surface reaction Al(CH3)3Cl(ads) + Rh(PF3)2(ads) → Rh(CH3)(PF3)2(ads) + Al(CH3)2Cl(ads) on Al/Rh-terminated RhAl(110)
functional: optB88-vdW//rev-vdW-DF2
remark: this method puts whole depositions too far uphill; a pose with a barely broken bond is lower
ΔE_r (each adsorbed species calculated separately): -0.11 eV

Ti(NH2)Br3* dissociation into TiBr3* and NH2* on the N/Ti-terminated TiN(100) surface
functional: optB88-vdW//rev-vdW-DF2
remark: this method puts whole depositions too far uphill
ΔE_r (each adsorbed species calculated separately): 1.58 eV

the reaction Ta(CH3C(CH2)(CH3)N)(N(CH3)2)3* → Ta(N(CH3)2)3* + CH3C(CH2)(CH3)N* on Al-terminated Al3Ta(110)
functional: optB88-vdW//rev-vdW-DF2
remark: this method puts whole depositions too far uphill
ΔE_r (each adsorbed species calculated separately): 0.60 eV

step with initial state CO* and final state C* + O* on Mo (321)
functional: r²SCAN+rVV10//rev-vdW-DF2
remark: not checked against measurements
ΔE_r (each adsorbed species calculated separately): -1.50 eV

reaction Al(CH3)3Cl* + TiCpCl2* → Ti(CH3)CpCl2* + Al(CH3)2Cl* on Al-terminated γ-TiAl(110)
functional: rev-vdW-DF2
remark: this method puts whole depositions too far uphill
ΔE_r (each adsorbed species calculated separately): 0.07 eV

loss of one H atom from adsorbed SiHN(CH3)2 to the surface, forming SiN(CH3)2* and H*, on Si-terminated TaSi2(10-12)
functional: RPBE//rev-vdW-DF2
remark: not checked against measurements
ΔE_r (each adsorbed species calculated separately): -0.28 eV

elementary step cyclo[CH(SiCl3)CHCHCHCH]_ads → cyclo[CH(SiCl2)CHCHCHCH]_ads + Cl_ads at the Si-terminated CoSi2(111) surface
functional: r²SCAN+rVV10//rev-vdW-DF2
remark: not checked against measurements
ΔE_r (each adsorbed species calculated separately): -1.06 eV

the reaction CH3C(C)C(C)CH2* → CH2C(C)C(C)CH2* + H* on Ru(0001)
functional: r²SCAN+rVV10//rev-vdW-DF2
remark: not checked against measurements
ΔE_r (each adsorbed species calculated separately): -0.12 eV

dissociation of adsorbed CH2COH into adsorbed CHCOH and H on Rh(111)
functional: rev-vdW-DF2
remark: not checked against measurements
ΔE_r (each adsorbed species calculated separately): -0.39 eV

elementary step SiHN(CH3)2* + * → N(CH3)2* + SiH* on tetragonal WSi2(112) with Si termination
functional: rev-vdW-DF2
remark: not checked against measurements; the surface itself rearranges
ΔE_r (each adsorbed species calculated separately): -0.02 eV

bare Cu(111), reaction HfCp(NMe2)3 → Hf(C5H5)(NMe2)2* + NMe2* (HfCp(NMe2)3 = (cyclopentadienyl)tris(dimethylamido)hafnium) at a full inhibitor layer of methanesulfonic acid (bound by MeSO3H → CH3SO3* + ½ H2; 5.4 per nm²), less one molecule per cell,, 1.48 nm² cell
functional: r²SCAN+rVV10
remark: not checked against measurements; the inhibitors move aside, over an unknown barrier; the reference layer relaxed to a lower form
reaction energy before product desorption, relative to the separated reactants: 0.64 eV

SiHCH3* → SiCH3* + H* on C49 TiSi2(021) (Si-terminated, a < c < b setting)
functional: r²SCAN+rVV10//rev-vdW-DF2
remark: not checked against measurements
ΔE_r (each adsorbed species calculated separately): -0.46 eV